Relaxed structures from a DFT study of Ge on As's site at the As core of the 30° Shockley partial in BAs (F-43m)

They can include metastable forms and reference structures, such as a clean host or a free molecule. Learned potentials proposed many of the starting structures, and made any amorphous part.

The defect in the dipole's cell (As287B288Ge, charge -1), relaxed in r2SCAN:
576
Lattice="18.0959 -16.6167 0.8433 17.1672 16.6167 -0.6945 0 0 13.5337" pbc="T T T"
As 10.554 7.951 -0.266
B 12.529 8.637 -0.168
B 24.26 8.636 -0.209
B 14.576 3.105 -0.057
As 14.526 5.178 -0.113
As 20.398 5.178 -0.093
B 16.482 5.866 -0.091
B 22.337 5.876 -0.137
As 16.465 7.938 -0.104
As 22.318 7.937 -0.147
B 18.421 8.626 -0.1
As 12.547 10.721 -0.147
As 18.427 10.698 -0.077
B 14.524 11.399 -0.085
B 20.379 11.386 -0.097
As 18.508 2.414 -0.02
B 20.443 3.11 -0.046
As 14.574 13.474 -0.017
As 20.406 13.459 -0.044
B 16.549 14.168 0.007
As 16.662 -0.352 0.087
B 12.794 0.332 0.077
B 18.592 0.342 0.067
B 22.655 -2.406 0.223
As 10.897 -0.386 0.15
B 10.936 -2.471 0.256
As 24.71 -5.853 0.379
B 9.05 -5.3 0.401
As 9.046 -3.278 0.395
As 26.688 -3.016 0.422
As 7.09 -5.94 0.499
B 26.683 -5.129 0.471
B 5.181 -2.47 0.602
As 5.237 -0.364 0.734
B 28.709 -2.374 0.774
B 3.347 0.349 0.824
As 34.772 -0.355 0.972
B 32.857 0.352 1.02
As 3.549 2.434 1.005
B 5.555 3.114 1.084
As 28.855 -0.295 1.156
As 5.595 5.191 1.159
B 29.115 3.185 1.295
As 29.14 5.233 1.323
B 7.581 5.857 1.32
B 25.253 5.911 1.444
B 9.566 8.663 1.39
As 9.647 2.364 1.499
As 27.181 2.522 1.487
As 11.563 5.17 1.495
As 23.322 5.194 1.541
As 13.517 7.945 1.54
As 25.24 7.958 1.451
As 21.434 2.421 1.645
B 11.606 3.09 1.565
B 23.36 3.128 1.583
As 17.47 5.175 1.61
B 13.528 5.867 1.558
B 19.417 5.865 1.599
As 19.397 7.933 1.587
B 15.483 8.631 1.583
B 21.343 8.622 1.557
As 15.496 10.707 1.608
As 21.342 10.685 1.575
B 17.459 11.394 1.625
B 21.532 0.35 1.728
As 15.574 2.412 1.661
B 17.519 3.105 1.659
As 17.501 13.469 1.687
B 19.46 14.163 1.676
B 17.753 -13.474 1.844
As 8.094 -0.567 1.765
As 13.747 -0.361 1.802
As 19.6 -0.348 1.76
As 25.398 -0.294 1.752
B 9.904 0.311 1.814
B 15.677 0.341 1.769
As 15.794 -14.173 1.854
As 17.799 -11.402 1.907
B 19.762 -10.711 1.924
B 15.866 -7.944 1.945
As 15.85 -5.877 1.933
B 17.797 -5.184 1.922
As 11.911 -3.143 1.949
As 17.752 -3.113 1.873
B 13.837 -2.433 1.886
B 19.696 -2.42 1.87
B 13.915 -10.698 1.958
As 13.92 -8.636 1.976
As 19.779 -8.637 1.95
B 21.744 -7.949 1.992
As 21.737 -5.87 1.974
B 11.945 -5.211 1.99
B 23.7 -5.171 2.036
As 23.667 -3.092 1.965
B 25.62 -2.357 2.021
As 25.695 -8.66 2.14
B 10.024 -7.98 2.077
As 10.015 -5.931 2.084
B 8.071 -2.573 2.085
As 27.678 -5.853 2.208
B 6.12 -5.254 2.213
As 6.129 -3.2 2.247
B 27.167 0.57 2.173
B 29.665 -5.192 2.376
B 6.347 0.311 2.418
As 29.707 -3.112 2.45
B 31.711 -2.44 2.526
As 2.388 -0.359 2.5
B 0.468 0.348 2.55
As 31.904 -0.354 2.696
B 30.027 0.349 2.777
As 6.555 2.383 2.769
As 30.082 2.453 2.928
B 28.169 5.922 3.036
B 8.576 3.028 3.094
B 26.208 3.286 3.139
As 8.578 5.138 3.058
As 26.208 5.289 3.132
As 10.554 7.952 3.118
B 10.554 5.854 3.151
B 22.343 5.874 3.245
As 22.322 7.936 3.236
B 12.528 8.639 3.217
B 24.267 8.626 3.171
As 12.544 10.724 3.24
As 12.62 2.401 3.306
As 24.326 2.458 3.278
B 14.573 3.103 3.329
B 20.45 3.108 3.336
As 14.524 5.176 3.271
As 20.403 5.177 3.29
B 16.481 5.866 3.292
As 16.465 7.938 3.279
B 18.421 8.627 3.283
As 18.429 10.699 3.306
B 14.521 11.401 3.303
B 20.384 11.386 3.286
As 20.418 13.46 3.339
B 18.614 0.343 3.445
B 24.361 0.368 3.391
As 18.515 2.414 3.362
As 14.566 13.477 3.374
B 16.541 14.168 3.397
As 18.705 -14.177 3.525
B 20.682 -13.479 3.549
As 16.681 -0.351 3.466
As 22.476 -0.336 3.459
B 12.744 0.331 3.482
B 14.85 -13.465 3.574
As 14.882 -11.396 3.629
As 20.734 -11.405 3.617
B 16.832 -10.707 3.609
As 16.843 -8.636 3.633
B 18.797 -7.945 3.637
As 18.783 -5.874 3.624
B 14.869 -5.189 3.625
B 20.738 -5.184 3.645
As 14.827 -3.121 3.579
As 20.694 -3.112 3.588
B 10.926 -2.46 3.643
B 16.762 -2.422 3.552
B 22.641 -2.406 3.61
As 10.813 -0.392 3.555
B 22.711 -10.722 3.68
As 11.005 -8.651 3.744
As 22.732 -8.639 3.701
B 12.945 -7.95 3.68
As 12.931 -5.889 3.67
B 24.707 -7.951 3.797
As 24.712 -5.854 3.762
B 9.03 -5.242 3.791
As 9.014 -3.177 3.79
As 26.702 -3.031 3.799
As 7.089 -5.933 3.882
B 26.689 -5.136 3.852
B 5.208 -2.479 3.988
B 27.229 0.565 3.997
B 28.736 -2.391 4.136
As 5.343 -0.392 4.101
B 3.415 0.339 4.183
As 34.752 -0.355 4.382
As 28.986 -0.318 4.416
B 32.829 0.351 4.432
As 3.561 2.427 4.383
B 5.561 3.103 4.457
As 5.599 5.186 4.536
B 29.134 3.193 4.646
As 27.214 2.514 4.717
As 29.146 5.238 4.696
B 7.583 5.854 4.702
B 9.565 8.663 4.775
As 9.621 2.353 4.889
B 11.594 3.082 4.95
As 11.558 5.165 4.88
As 23.319 5.196 4.933
B 13.526 5.863 4.942
B 25.251 5.914 4.855
As 13.516 7.942 4.923
As 25.24 7.96 4.853
B 21.342 8.62 4.94
As 25.524 -0.279 5.012
As 15.579 2.413 5.042
As 21.43 2.422 5.038
B 17.521 3.105 5.041
B 23.354 3.13 4.974
As 17.471 5.175 4.992
B 19.417 5.865 4.981
As 19.396 7.932 4.97
B 15.483 8.628 4.966
As 15.498 10.704 4.99
As 21.339 10.682 4.962
B 17.462 11.393 5.008
B 15.69 0.341 5.14
B 21.512 0.35 5.137
As 17.506 13.467 5.068
B 19.467 14.162 5.058
As 15.787 -14.173 5.246
B 17.748 -13.474 5.235
As 13.767 -0.36 5.167
As 19.588 -0.348 5.164
B 9.801 0.298 5.244
As 17.797 -11.402 5.292
B 13.919 -10.695 5.338
B 19.761 -10.71 5.31
As 19.779 -8.635 5.334
B 15.867 -7.943 5.33
As 15.85 -5.876 5.319
B 17.796 -5.183 5.307
As 11.917 -3.144 5.325
As 17.75 -3.113 5.259
As 23.68 -3.08 5.343
B 13.842 -2.433 5.263
B 19.693 -2.42 5.257
As 13.922 -8.634 5.359
B 21.745 -7.945 5.376
As 10.018 -5.935 5.449
As 21.74 -5.865 5.357
B 11.948 -5.212 5.368
B 23.707 -5.165 5.417
B 25.645 -2.344 5.385
As 25.695 -8.662 5.523
B 10.025 -7.983 5.451
B 8.045 -2.565 5.542
As 27.675 -5.852 5.595
B 6.115 -5.26 5.601
As 6.116 -3.21 5.652
B 29.658 -5.186 5.766
As 29.694 -3.101 5.846
B 6.232 0.328 5.847
B 31.691 -2.433 5.918
As 8.037 -0.56 5.907
As 2.42 -0.361 5.868
B 0.5 0.348 5.917
As 31.805 -0.341 6.11
B 29.856 0.383 6.197
As 6.528 2.392 6.165
As 30.032 2.465 6.317
As 8.572 5.138 6.444
B 28.175 5.91 6.418
B 8.566 3.031 6.482
B 26.269 3.116 6.511
As 26.242 5.2 6.508
B 10.551 5.852 6.535
As 10.553 7.95 6.501
B 22.337 5.876 6.629
As 22.318 7.937 6.62
B 12.528 8.636 6.599
B 24.26 8.635 6.553
As 12.546 10.72 6.62
B 24.511 0.381 6.739
As 12.629 2.402 6.685
As 18.508 2.414 6.747
As 24.348 2.441 6.654
B 14.577 3.106 6.71
B 20.443 3.11 6.721
As 14.527 5.178 6.654
As 20.398 5.178 6.674
B 16.483 5.866 6.676
As 16.465 7.938 6.663
B 18.42 8.626 6.667
As 18.427 10.697 6.691
B 14.523 11.399 6.682
B 20.379 11.385 6.672
As 14.573 13.474 6.75
As 20.406 13.457 6.729
As 22.558 -0.336 6.82
B 12.801 0.332 6.843
B 18.592 0.342 6.834
B 16.548 14.167 6.775
As 18.716 -14.177 6.905
B 20.69 -13.481 6.931
B 16.757 -2.423 6.937
As 10.907 -0.385 6.916
As 16.663 -0.352 6.855
B 14.827 -13.471 6.962
As 14.873 -11.399 7.013
As 20.738 -11.406 6.998
B 16.827 -10.709 6.994
As 16.842 -8.637 7.017
B 18.797 -7.945 7.021
As 18.786 -5.872 7.007
B 14.865 -5.19 7.01
B 20.742 -5.181 7.028
As 14.821 -3.12 6.964
As 20.701 -3.107 6.97
B 10.939 -2.471 7.021
B 22.655 -2.406 6.99
B 22.714 -10.725 7.061
As 10.999 -8.651 7.129
As 22.733 -8.64 7.082
B 12.942 -7.953 7.064
As 12.925 -5.889 7.055
As 24.71 -5.852 7.146
B 24.707 -7.951 7.18
B 9.052 -5.302 7.166
B 26.683 -5.129 7.238
As 9.05 -3.28 7.163
As 26.688 -3.016 7.188
As 7.091 -5.94 7.264
B 5.181 -2.473 7.379
B 28.709 -2.374 7.541
As 5.24 -0.369 7.519
B 3.35 0.347 7.602
As 34.772 -0.355 7.738
B 32.856 0.352 7.783
As 3.55 2.432 7.779
As 28.855 -0.294 7.922
B 5.554 3.113 7.854
As 5.594 5.19 7.924
B 29.115 3.185 8.063
As 29.14 5.234 8.09
B 7.58 5.856 8.087
B 25.252 5.913 8.21
As 25.239 7.96 8.217
B 9.566 8.662 8.157
As 9.646 2.363 8.267
As 27.181 2.522 8.254
B 11.605 3.09 8.33
B 23.36 3.128 8.35
As 11.563 5.17 8.262
As 23.322 5.194 8.308
B 13.528 5.866 8.325
As 13.517 7.945 8.307
B 21.343 8.622 8.323
As 21.343 10.684 8.343
As 15.574 2.412 8.429
As 21.434 2.422 8.413
B 17.518 3.105 8.426
As 17.469 5.175 8.377
B 19.416 5.865 8.366
As 19.396 7.933 8.355
B 15.482 8.63 8.35
As 15.495 10.706 8.375
B 17.458 11.394 8.393
B 19.46 14.166 8.45
As 8.086 -0.556 8.509
As 19.6 -0.348 8.528
As 25.398 -0.294 8.52
B 15.677 0.341 8.537
B 21.532 0.35 8.495
As 17.503 13.469 8.455
As 15.794 -14.173 8.621
B 17.752 -13.474 8.613
As 17.752 -3.113 8.64
B 19.696 -2.42 8.637
As 13.747 -0.361 8.57
B 9.903 0.308 8.571
As 17.799 -11.402 8.674
B 13.915 -10.698 8.725
B 19.762 -10.711 8.692
As 13.92 -8.636 8.743
As 19.779 -8.637 8.716
B 15.866 -7.944 8.713
As 15.85 -5.877 8.701
As 21.737 -5.87 8.741
B 17.797 -5.184 8.689
As 11.911 -3.142 8.716
As 23.667 -3.092 8.732
B 13.837 -2.432 8.653
B 10.023 -7.979 8.845
B 21.744 -7.948 8.759
B 11.945 -5.21 8.757
B 23.7 -5.171 8.803
B 8.065 -2.567 8.84
B 25.62 -2.357 8.788
As 25.695 -8.661 8.906
As 10.014 -5.929 8.852
B 27.168 0.57 8.94
As 27.678 -5.854 8.975
B 6.122 -5.256 8.974
As 6.126 -3.207 9.025
B 29.665 -5.192 9.143
As 29.707 -3.112 9.217
B 6.365 0.314 9.173
B 31.711 -2.44 9.293
As 2.385 -0.354 9.281
B 0.464 0.347 9.311
As 31.906 -0.354 9.462
B 30.029 0.349 9.542
As 6.556 2.376 9.533
As 30.082 2.453 9.694
As 8.578 5.138 9.824
B 28.169 5.923 9.803
B 8.572 3.03 9.859
B 26.208 3.287 9.906
As 26.208 5.29 9.899
B 10.553 5.855 9.918
As 10.554 7.953 9.885
B 24.267 8.628 9.939
As 24.326 2.458 10.045
As 14.523 5.175 10.038
B 22.343 5.875 10.012
As 16.464 7.936 10.046
As 22.321 7.937 10.003
B 12.528 8.639 9.984
B 18.418 8.624 10.05
As 12.544 10.724 10.007
As 12.616 2.401 10.072
As 18.514 2.414 10.129
B 14.57 3.102 10.096
B 20.45 3.108 10.103
As 20.403 5.177 10.057
B 16.48 5.864 10.059
As 18.428 10.695 10.072
B 14.521 11.401 10.07
B 20.378 11.385 10.053
As 14.567 13.477 10.141
As 20.429 13.454 10.104
As 16.68 -0.351 10.234
As 22.476 -0.336 10.226
B 12.737 0.332 10.248
B 18.613 0.343 10.213
B 24.361 0.369 10.158
B 16.541 14.168 10.164
As 18.706 -14.179 10.292
B 14.85 -13.465 10.341
B 20.683 -13.476 10.321
As 14.826 -3.121 10.346
B 16.761 -2.422 10.32
As 10.804 -0.392 10.322
As 14.882 -11.396 10.396
As 20.734 -11.405 10.384
B 16.832 -10.707 10.377
B 22.711 -10.722 10.447
As 16.843 -8.636 10.4
B 12.945 -7.95 10.447
B 18.797 -7.946 10.404
As 12.93 -5.888 10.437
As 18.784 -5.874 10.391
B 14.869 -5.189 10.393
B 20.738 -5.184 10.412
As 20.694 -3.112 10.355
B 10.922 -2.458 10.41
B 22.641 -2.406 10.377
As 11.004 -8.65 10.512
As 22.733 -8.64 10.467
As 24.713 -5.854 10.529
B 24.707 -7.951 10.563
As 7.087 -5.932 10.649
B 9.025 -5.234 10.557
B 26.689 -5.136 10.619
As 9.007 -3.164 10.555
As 26.703 -3.031 10.566
B 5.206 -2.48 10.75
B 27.23 0.565 10.764
B 28.737 -2.391 10.903
Ge 5.345 -0.398 10.862
B 3.411 0.346 10.951
As 34.753 -0.354 11.148
As 28.987 -0.318 11.183
B 32.83 0.35 11.198
As 3.559 2.419 11.151
B 5.561 3.102 11.223
As 5.599 5.183 11.302
B 29.135 3.193 11.412
As 27.214 2.514 11.483
As 29.146 5.238 11.463
B 7.582 5.855 11.468
B 9.565 8.664 11.542
As 11.556 5.165 11.647
B 25.25 5.916 11.623
As 25.239 7.962 11.621
As 9.616 2.355 11.656
B 11.59 3.081 11.716
B 23.354 3.13 11.741
As 23.319 5.196 11.7
B 13.525 5.862 11.709
B 19.417 5.865 11.748
As 13.516 7.942 11.69
As 19.395 7.932 11.737
B 15.482 8.628 11.733
B 21.341 8.62 11.707
As 21.339 10.681 11.727
As 25.525 -0.279 11.779
As 15.577 2.412 11.809
As 21.43 2.422 11.805
B 17.52 3.105 11.808
As 17.47 5.175 11.759
As 15.498 10.703 11.757
B 17.461 11.393 11.774
As 17.509 13.467 11.833
B 19.468 14.165 11.818
As 13.762 -0.36 11.934
As 19.588 -0.348 11.931
B 15.686 0.341 11.907
B 21.512 0.35 11.904
As 15.788 -14.174 12.013
B 17.749 -13.475 12.002
As 17.75 -3.114 12.025
B 13.839 -2.432 12.03
B 19.693 -2.42 12.024
B 9.786 0.297 12.013
As 17.798 -11.403 12.059
B 13.919 -10.695 12.104
B 19.761 -10.71 12.076
As 13.922 -8.634 12.126
As 19.78 -8.635 12.1
B 15.867 -7.943 12.096
B 21.745 -7.946 12.143
As 15.85 -5.876 12.085
As 21.741 -5.866 12.124
B 11.946 -5.21 12.135
B 17.796 -5.184 12.074
As 11.914 -3.143 12.092
As 23.68 -3.08 12.11
B 10.023 -7.98 12.217
As 10.015 -5.931 12.215
B 23.707 -5.165 12.183
B 25.645 -2.344 12.152
As 25.695 -8.661 12.289
B 8.034 -2.557 12.315
As 27.675 -5.851 12.362
B 6.116 -5.261 12.374
As 6.108 -3.213 12.405
B 29.658 -5.186 12.533
As 29.695 -3.101 12.613
As 2.417 -0.355 12.62
B 6.227 0.35 12.619
B 31.692 -2.433 12.685
As 8.012 -0.549 12.68
B 0.499 0.346 12.689
As 31.808 -0.341 12.877
As 6.531 2.396 12.935
B 29.858 0.383 12.965
As 30.033 2.465 13.084
B 8.563 3.037 13.249
As 8.574 5.141 13.21
B 28.175 5.91 13.184
B 26.269 3.116 13.277
As 26.243 5.199 13.275
B 10.551 5.855 13.302
As 24.348 2.441 13.42
B 24.512 0.381 13.506
As 12.626 2.402 13.451
As 22.558 -0.337 13.586
As 18.717 -14.178 13.671
B 14.827 -13.471 13.728
B 20.69 -13.476 13.692
As 14.82 -3.12 13.73
As 20.701 -3.107 13.736
B 16.756 -2.423 13.704
As 14.873 -11.4 13.78
As 20.737 -11.405 13.765
B 16.828 -10.709 13.761
B 22.714 -10.726 13.827
As 16.842 -8.637 13.783
As 22.734 -8.642 13.85
B 12.942 -7.953 13.83
B 18.797 -7.945 13.788
As 12.925 -5.889 13.821
As 18.786 -5.873 13.774
B 14.864 -5.19 13.776
B 20.742 -5.181 13.795
As 10.998 -8.651 13.894
B 24.707 -7.951 13.946
